Simulation summary

r2SCAN (VASP) gives Y on Al's site at the intrinsic stacking fault on (111) in aluminum phosphide (AlP) (F-43m) (charge 0) a relaxation volume (far from the fault) of 18.0 Å³.